ScInAl2O6 (R3) was studied in LAK (remark: doubtful: it includes the strain energy of another functional's geometry), where its excess enthalpy over a mechanical mixture of R3c ScAlO₃ and R3c InAlO₃ equals 4.007 meV per atom.